formula, space group, system, method, remark, result
GaAs, -, "defect pair of a Ga antisite on the As site and a Si-for-As substitution, charge +1, spin 1, about Cs symmetry, nucleus: As with 4 Ga at 2.45 to 2.48 Å, 3.88 Å from the atom with the most spin, mean of 2 alike", r2SCAN on HSE06 geometries, the ground state is unsure; the isotropic part lacks core polarization; in a test radical the isotropic part was over 25% off the all-electron value, ⁷⁵As isotropic hyperfine coupling constant a_iso 15.8 MHz; ⁷⁵As anisotropic hyperfine constant b (A∥ = a + 2b) 7.50 MHz
a-In-Zn-O (cation ratio In:Zn = 2:1), -, "In atom (bonded to 6 O; 3.69 Å from the defect) at an O vacancy with one H 3.1 Å away (charge -1; as H on metal; the missing O was bonded to 3 In; the metals nearest to the vacant site are In at 1.5 Å, In at 2.1 Å, In at 2.4 Å, Zn at 2.4 Å and In at 3.6 Å)", r2SCAN meta-GGA, "not checked against measurements; a learned potential made the glass; it may ionize in a larger cell; metals trap two of the electrons, and in HSE06 such forms are almost never as stable as charge +1; includes a lasting rearrangement of the glass; without the cell's charged background, about 0.2 eV higher per unit of positive charge; with the core hole its sign may differ", initial-state In 1s binding energy relative to the average for indium in the defect-free film -0.11 eV; change in the atom's initial-state In 1s binding energy on introducing the defect -0.08 eV
"GaEt3 adsorbed on Ge(100)-(2×1), with one OH and one H on each dimer, and every OH on the same side of the row", -, "coverage 0.78 per nm², reacted: split into GaC4H11O (with OH from the surface, on O) and C2H5 (on Ge), 1 Ga-C bond opened", RPBE-D3//r2SCAN+rVV10, not checked against measurements; other products may be lower, adsorption energy of the reacted state relative to the gas-phase molecule (negative if exothermic) -1.52 eV
a single Sn adatom on bare TaC(100), -, -, r2SCAN+rVV10, this method missed its lab check on barriers, adatom migration barrier for hopping in the most favorable direction 0.589 eV
2H-WSe2, -, "defect pair of a N-for-Se substitution and a Ta-for-W substitution, 2H polytype, at the measured lattice, charge 0, Cs symmetry, local vibrational mode: the 3rd highest of 4", r2SCAN meta-GGA, -, harmonic wavenumber 559 cm-1; ν̃_harm (¹⁴N → ¹⁵N at the defect's N) 541 cm-1
amorphous indium gallium zinc oxide with an atomic ratio of In:Ga:Zn = 3:2:1, -, "Ga atom (neighbours O at 1.83, 1.85 and 1.91 Å; H at 1.59 Å; nearest metal Zn at 3.08 Å; 1.59 Å from the defect) at interstitial H (charge -1; as H on metal; nearest metals Ga at 1.6 Å, In at 2.3 Å, Zn at 2.7 Å, In at 2.8 Å and In at 3.3 Å)", HSE06 on r2SCAN geometries, such values missed their lab check; a learned potential made the glass; usually not the lowest form at this charge, ⁷¹Ga quadrupolar coupling constant C_Q 20.0 MHz; quadrupolar asymmetry 0.27
the aqueous equilibrium [Ti(H2O)6]³⁺ + C2H4O7P2⁴⁻ ⇌ [Ti(C2H5O7P2)(OH)(H2O)3]⁻ + 2 H2O, -, "ligand, in any protonation state: 1-hydroxyethane-1,1-diphosphonate", ωB97M-V/SMD//B3LYP-D4 with no outer waters, this method missed its lab check; the method's mean absolute error on like measurements is 9.3 log units, log10 of the association constant at 25 °C 50.4; Δ_rG° at 25 °C -287.8 kJ mol⁻¹
a-In-Zn-O (cation ratio In:Zn = 1:5), -, "O atom (neighbours Zn at 1.99 Å (which has 4 O), Zn at 2.02 Å (4 O), Zn at 2.05 Å (4 O), Zn at 2.20 Å (4 O)), defect-free, quenched sample 5, 1 eV broadening, energy scale calibrated to ZnO's measured peak", LAK with a full core hole on r2SCAN geometries, such values missed their lab check; a learned potential made the glass, "O K-edge XANES onset energy at σ = 0.25 Mb 531.64 eV; centroid energy of the O K-edge absorption spectrum between 528 and 548 eV 538.06 eV; 1st peak energy in O K-XANES (of 3 peaks) 535.1 eV; E_peak (O K-edge XAS, 2nd of 3 peaks) 537.4 eV; O K-edge XAS peak energy E_peak (3rd of 3) 544.0 eV"
bare InAs(110) surface, -, "reaction Al (adatom) + In (top layer) → Al (top layer) + In (adatom) (incorporation of an adatom), 1.57 nm² cell", r2SCAN+rVV10, -, mean length of the bonds between the aluminum adatom and neighbouring substrate atoms 2.75 angstrom; mean bond length ⟨d(Al–host)⟩ for Al in the first surface layer 2.42 angstrom
ordered Hf0.5Zr0.5O2, "Pc, #7", "defect pair of a Mg-for-Hf substitution and H at an interstitial site, net spin 1 μB at charge 0 and 0 μB at charge -1, in a metastable form at charge -1", HISS, one charge is never the lowest (negative U); this method missed its lab check, acceptor level (0/−) above E_v 1.54 eV; acceptor level (0/−) below E_c 4.95 eV
α-Al2O3, R-3c, "Os on Al's site, charge 0, spin 1/2, about C3 symmetry, nucleus: Al with 6 O at 1.84 to 2.03 Å, 2.69 Å from the atom with the most spin", HSE06 hybrid DFT, -, ²⁷Al quadrupolar coupling constant 4.62 MHz; η_EFG 0.00; local spin population from Voronoi analysis 0.003 electrons; net p-electron spin within the atom's projector augmented-wave sphere -0.002 electrons
third transition state in the aqueous cleavage of the Si-O bond of Si(CF3)(OH)2-OSiH3 (a cluster model of a low-k film or a silane's monolayer) by water (helped by H3PO4), -, "3 further explicit waters, etchant at 1 mol/L, associative path; at this point: H transfer", ωB97M-V/SMD//B3LYP-D4, -, Si–O(leaving group) Wiberg bond index 0.43; net atomic charge of the silicon centre from intrinsic atomic orbitals 1.73 e; partial charge on the leaving oxygen from intrinsic atomic orbital analysis -0.90 e
diffusion of the Ge interstitial or interstitialcy along the Σ5 (001) twist grain boundary in diamond-cubic Si, -, charge 0, r2SCAN meta-GGA, not checked against measurements, energy of the segregated defect minus that of the same defect in bulk Si -1.75 eV
chlorine adatom on aluminum (100), -, -, transition-state theory on PBEsol with r2SCAN+rVV10's prefactor, "the same calculation in r2SCAN+rVV10 missed its lab check on barriers; only a scale, as the barrier is under 3 kT", site-to-site jump frequency per path along the easiest direction at 100 °C 1.6e+11 s⁻¹; site-to-site jump frequency per path along the easiest direction at 250 °C 3.6e+11 s⁻¹; site-to-site jump frequency per path along the easiest direction at 400 °C 5.7e+11 s⁻¹
β-Si3N4(0001) with 6.0 NH2 and 6.0 NH per nm², -, "reaction N-H* + BEt3 → N-BEt2* + C2H6 (first ligand exchange), 1.50 nm² cell", r2SCAN+rVV10, not checked against measurements, "ΔE_ads of the pre-reaction complex (negative when bound) -0.96 eV; reaction energy from separated reactants to separated products -1.48 eV; energy change on going from infinitely separated reactants to surface-bound products, before any desorb -1.70 eV; desorption energy E_des of the gaseous product 0.22 eV"
reaction RuO(dmbd)* → Ru(dmbd)* + O* on Ru(10-11), -, "dmbd: 2,3-dimethylbutadiene", harmonic transition-state theory on r2SCAN+rVV10//rev-vdW-DF2, the same calculation in rev-vdW-DF2 missed its lab check on barriers, "log10(k_f/s⁻¹) at 200 °C 12.4; log10(k_f/s⁻¹) at 300 °C 12.5; log10(k_f/s⁻¹) at 400 °C 12.5; log10 of the reverse rate constant in s⁻¹ at 300 °C, per site at unit coverages 10.9"
reaction Rh(CH2CHCHCH2)(Cp)* → Rh(cyclo[CCHCHCHCH])(CH2CHCHCH2)* + H* on Rh(111) precovered with 7.6 CO per nm², -, 1.57 nm² cell, r2SCAN+rVV10//rev-vdW-DF2, "the same calculation in rev-vdW-DF2 missed its lab check on clean surfaces' barriers; an adsorbate's ring lies on the surface, and has nearly left its metal; the barrier may be too low, as DFT didn't follow the whole path; the slab's lower magnetic state isn't used", transition-state energy relative to the adsorbed reactant 0.83 eV
GaN (P63mc) at a doping level of 2.7×10²¹ cm⁻³ (6.25% substitution of Ga by Zr), -, "periodic array of neutral dopants, at the undoped r2SCAN lattice, no spin-orbit coupling", TASK on r2SCAN geometries, "not checked against measurements; one dopant per cell can't show mixed charge states; dopant states pin the Fermi level, so the carrier count is an estimate", free-electron count per dopant 0.58
amorphous Ga-Zn oxide (Ga:Zn = 1:2), -, "O atom (bonded to 1 Ga and 2 Zn; to 1 Ga and 3 Zn without the defect; 3.46 Å from the defect) at interstitial H (charge -1; as a hydroxyl; nearest metals Zn at 2.2 Å, Zn at 2.4 Å, Zn at 2.5 Å, Zn at 2.6 Å and Zn at 2.7 Å)", HSE06 on r2SCAN geometries, "such values missed their lab check; a learned potential made the glass; metals trap two of the electrons, and in HSE06 such forms are almost never as stable as charge +1; includes a lasting rearrangement of the glass; the sign means little, as η is near 1", ¹⁷O QCC (C_Q) 3.63 MHz
a-Ga-Zn-O (cation ratio Ga:Zn = 1:5), -, "O atom (neighbours Zn at 1.93 Å (which has 3 O), Zn at 1.94 Å (4 O), Zn at 1.95 Å (4 O), Zn at 2.15 Å (4 O)), defect-free, quenched sample 5, 1 eV broadening, energy scale calibrated to ZnO's measured peak", r2SCAN with half a core hole, such values missed their lab check; a learned potential made the glass, "O K-edge XANES onset energy at σ = 0.25 Mb 531.80 eV; centroid energy of the O K-edge absorption spectrum between 528 and 548 eV 539.10 eV; 1st peak energy in O K-XANES (of 3 peaks) 534.2 eV; E_peak (O K-edge XAS, 2nd of 3 peaks) 537.4 eV; O K-edge XAS peak energy E_peak (3rd of 3) 543.2 eV"
MoP, "P-6m2, #187", "bound C–vacancy pair, with the vacancy on the Mo site,, C next to 3 P and 1 Mo", r2SCAN meta-GGA, -, q_Bader(C) -1.96 e; V_Bader(C) 12.0 Å3
cubic ZnS, -, "S antisite on the Zn site, net spin 0 μB at charge +2 and 1 μB at charge +1", DD-r2SCAN, the spin is unsure, total mass-weighted distortion ΔQ (+2/+1) 5.76 amu^½ Å; maximum atomic displacement between charge states +2 and +1 0.43 angstrom
reaction Ni(Me-amd)2* → Ni(CH3NC(CH3)NCH2)(Me-amd)* + H* on Ni/Si-terminated NiSi(111) precovered with 7.8 Ni per nm², -, "1.54 nm² cell, Me-amd: N,N'-dimethylacetamidinate", RPBE//rev-vdW-DF2, the surface itself rearranges, "transition-state energy relative to the adsorbed reactant 1.25 eV; transition-state energy relative to the gas-phase reactant -1.10 eV; ΔE_a,app (covered − clean), with gas-phase reference states -0.14 eV"
N diffusion along the Σ13 (320)[001] symmetric tilt grain boundary in fcc Cu, -, -, r2SCAN meta-GGA, this method missed its lab check, energy of substitutional N relative to the lowest-energy N configuration there 0.46 eV; relative stability of the N interstitial (energy above the lowest-energy N state there) 0.00 eV
amorphous indium gallium zinc oxide with an atomic ratio of In:Ga:Zn = 4:1:1, -, "48 In atoms, defect-free, quenched sample 6", r2SCAN meta-GGA, "such values missed their lab check, which had only other elements; a learned potential made the glass", ¹¹⁵In C_Q magnitude averaged over all sites 213 MHz; mean absolute value of C_Q (e²qQ/h) for ¹¹⁵In in the 18 InO5 polyhedra 254 MHz; mean absolute value of C_Q (e²qQ/h) for ¹¹⁵In in the 27 InO6 polyhedra 183 MHz
amorphous In-Ga-Zn oxide (In:Ga:Zn = 5:1:6), -, "O atom (bonded to 2 In and 2 Ga; 3.56 Å from the defect) at an O vacancy (charge 0; the missing O was bonded to 3 In; nearest metals In at 1.5 Å, In at 2.2 Å, In at 2.6 Å, In at 3.5 Å and Zn at 3.5 Å)", HSE06 on r2SCAN geometries, such values missed their lab check; a learned potential made the glass; includes a lasting rearrangement of the glass, ¹⁷O QCC (C_Q) 3.62 MHz
a-SiO2 (4.1 OH/nm²), -, "band of the bend of OH bonded to Si (the highest in wavenumber of 3 such; one mode per cell) at the reacting site before the step O-H* + SiMe3(OMe) → O-SiMe2(OMe)* + CH4, 1.5 nm² cell", r2SCAN+rVV10, "not checked against measurements; one small patch, and a learned potential made the glass", infrared intensity per cell for polarization perpendicular to the surface 12 km/mol
intermediate in the aqueous cleavage of the Si-O bond of Si-OH at a bridgehead of the cage Si(OSiH2O)3SiH (a cluster model of SiO2) by water (helped by H3PO4), -, "3 further explicit waters, etchant at 1 mol/L, associative path; at this point: adduct", B3LYP-D4/C-PCM, -, internuclear distance of the scissile Si–O bond to the leaving group 1.670 angstrom
interstitial N atom in the vicinity of the SiO2/Si3N4 interface, -, "1.2 Å into the amorphous SiO2 from interface 1, bonded to 1 N at charge +3, bonded to 3 Si at charge -3", HISS, one site in one model; the defect moves or rebonds away from this site; its depth differs with its charge; the same calculation in HSE06 missed its lab check, "ε(+1/0) − E_VBM, a-Si3N4 1.01 eV; ε(0/-1) − E_VBM, a-Si3N4 2.06 eV"
aqueous-phase [NbO(C2H3O2)(C2H4O2)(OH)2(H2O)], -, "distorted octahedral, singlet, ligand bound by 2 carboxyl O, protonated at carboxyl O; ligand, in any protonation state: acetate", ωB97M-V/SMD//B3LYP-D4 with no outer waters, -, highest occupied MO energy -10.804 eV; lowest virtual orbital energy ε_L (possibly a diffuse state) 0.679 eV; implicit solvation energy -104.5 kJ mol⁻¹; molecular electric dipole moment 5.82 D
HI* + O* → OH* + I* on Mo(110) predosed to 10.7 O per nm², -, 1.12 nm² cell, harmonic transition-state theory on r2SCAN+rVV10//rev-vdW-DF2, the same calculation in rev-vdW-DF2 missed its lab check on clean surfaces' barriers; the layer has a lower arrangement that the search missed, "log₁₀(k_1/s⁻¹), forward step, per site with θ = 1 for each adsorbed reactant, T = 200 °C 5.6; log₁₀(k_1/s⁻¹), forward step, per site with θ = 1 for each adsorbed reactant, T = 300 °C 6.8; log₁₀(k_1/s⁻¹), forward step, per site with θ = 1 for each adsorbed reactant, T = 400 °C 7.7; log10 of the reverse rate constant in s⁻¹ at 300 °C, per site at unit coverages -3.7"
amorphous HfO2 with 6.7 F/nm², -, "etch step *HfF5 + HF(g) → *HfF5-F + H (on 1 O) (HF splitting its H-F bond), at a site where one Hf atom starts bonded to F at 1.89, F at 2.06, F at 2.09, F at 2.15, F at 2.16, O at 1.96 Å, 1.19 nm² cell", HSE06-D3(BJ)//r2SCAN+rVV10, "not checked against measurements; one patch of a glass that a learned potential made; one site of one small amorphous model; the surface is metastable, as it has a lower form", energy barrier from the adsorbed state 0.30 eV; saddle-point energy relative to the separated reactants -0.12 eV; reverse barrier 0.28 eV